Computed values

Compound & Symmetry & Functional & Field gradient Vzz (Zn) [×10²¹ V/m²] & Field gradient's asymmetry (Zn) & Quadrupole coupling size (Zn) [MHz] & Highest NQR line (Zn) [MHz] \\
\hline
orthorhombic Ca2PtZn & Amm2, orthorhombic & r²SCAN & 5.75 & 0.98 & 17.0 & 4.50 \\